DFT results

Crystal & Symmetry & Case & Theory & Metastable E(-/2-) - E_VBM [eV] \\
\hline
monoclinic HfO2 & P21/c & La on Hf's site next to interstitial F & DFT (r2SCAN) & 0.89 \\